Calculated properties

Formula & Space group & System & Functional & Remark & Result \\
\hline
Sc$_2$TiZn$_3$ (110) surface & P4/mmm & 9.1 Å film & DFT (r2SCAN) & - & work function 3.92 eV \\
TiVO$_3$ & R32 & neutral Ti-on-vanadium antisite (Ti$_{\mathrm{V}}$), 40-atom cell & r2SCAN+D3(BJ) & - & computed gap between filled and empty levels 0.000 eV \\
PtPdTeSe3 & Pc & neutral Se vacancy (site 1 of 3), 24-atom cell & DFT-PBEsol & - & mean outward shift of the defect site's first shell of neighbours -0.057 Å; largest shift of a host atom 0.643 Å \\
NaLi$_2$InF$_6$ & R3 & Zn atom occupying a Li lattice site (ZnLi) (site 1 of 2), 1 in 8 & PET-OMat-S (machine-learned potential) & - & substitution energy 3.02 eV \\
SrZnSn2 & P21/m & (010) surface, 4.5 Å film & WC & - & work function 3.90 eV \\
NiAs-type IrSn & - & Sb atom occupying an Ir lattice site (SbIr), 5.56% Sb & DFT (r2SCAN) & - & density of states within about 0.4 eV of the Fermi level 0.413 states/eV per atom \\
Ga6Al2P5Sb3 & R3m & neutral P-on-Al antisite (site 2 of 2), 48-atom cell & PBEsol0 & - & computed widest gap near the Fermi level 0.647 eV; computed gap between filled and empty levels 0.647 eV \\
Nb$_2$In$_5$ (100) surface & P4/mbm & 15.0 Å film & OFR2 & - & computed band gap 0.00 eV \\
CdZn$_2$HgSe$_3$Te & Cm & - & DFT-PBEsol & - & transverse speed of sound in a polycrystal 1.760 km/s; elastic Debye temperature 196.8 K \\
Ni$_2$CuAl$_4$ (11$\bar{2}$0) surface & R3m & 6.9 Å film & DFT (r2SCAN) & - & surface energy 1.46 J/m² \\
GaAl2BN4 & I-4 & - & hybrid DFT (HSE06) & - & electron effective mass 0.43 electron masses \\
Mg$_5$Ni & P$\bar{6}$2m & neutral missing Mg atom (VMg) (next to 9 Mg and 3 Ni), 36-atom cell, Ni-rich & MS-B86bl & doubtful: it includes the strain energy of another functional's geometry & formation energy 1.05 eV \\
CaMgLa$_2$ (110) surface & P4/mmm & 14.1 Å film & DFT-PBEsol & - & surface energy 0.75 J/m² \\
In2Ga3As3Sb2 & Cm & (010) surface, 4.2 Å film & hybrid DFT (HSE06) & - & computed smallest direct gap 2.094 eV \\
UWC$_2$ (001) surface & Pnma & 5.5 Å film & r2SCAN+D3(BJ) & - & work function 4.90 eV \\
LaCu2 & I41/amd & - & hybrid DFT (HSE06) & - & density of states within about 0.2 eV of the Fermi level 0.536 states/eV per atom \\